{"compound": "YCo9Si4", "space_group": "I4/mcm, no. 140", "method": "r²SCAN", "spin polarization of the current (negative for minority spin) [%]": 99, "smallest unscreened plasma frequency for any polarisation direction [eV]": 2.28, "ωp (maximum over directions) [eV]": 2.71, "resistivity scaling figure of merit ρ0 × λ [10⁻¹⁶ Ω m²]": 28.3, "ρλ along the best axis [10⁻¹⁶ Ω m²]": 23.3, "resistivity–mean free path product along the least favorable axis [10⁻¹⁶ Ω m²]": 31.7}
{"compound": "HfCoGa", "space_group": "P-62m, no. 189", "method": "r²SCAN", "spin polarization of the current (negative for minority spin) [%]": 12, "smallest unscreened plasma frequency for any polarisation direction [eV]": 2.20, "ωp (maximum over directions) [eV]": 3.26, "resistivity scaling figure of merit ρ0 × λ [10⁻¹⁶ Ω m²]": 21.2, "ρλ along the best axis [10⁻¹⁶ Ω m²]": 15.8, "resistivity–mean free path product along the least favorable axis [10⁻¹⁶ Ω m²]": 25.5}
{"compound": "Fe2Ni5Ga", "space_group": "Fmmm, no. 69", "method": "r²SCAN", "spin polarization of the current (negative for minority spin) [%]": 61, "smallest unscreened plasma frequency for any polarisation direction [eV]": 4.87, "ωp (maximum over directions) [eV]": 5.74, "resistivity scaling figure of merit ρ0 × λ [10⁻¹⁶ Ω m²]": 9.9, "ρλ along the best axis [10⁻¹⁶ Ω m²]": 8.2, "resistivity–mean free path product along the least favorable axis [10⁻¹⁶ Ω m²]": 13.0}
{"compound": "LaIrCu", "space_group": "Pnma, no. 62", "method": "r²SCAN", "spin polarization of the current (negative for minority spin) [%]": 0.00, "smallest unscreened plasma frequency for any polarisation direction [eV]": 2.28, "ωp (maximum over directions) [eV]": 2.77, "resistivity scaling figure of merit ρ0 × λ [10⁻¹⁶ Ω m²]": 30.8, "ρλ along the best axis [10⁻¹⁶ Ω m²]": 30.0, "resistivity–mean free path product along the least favorable axis [10⁻¹⁶ Ω m²]": 32.5}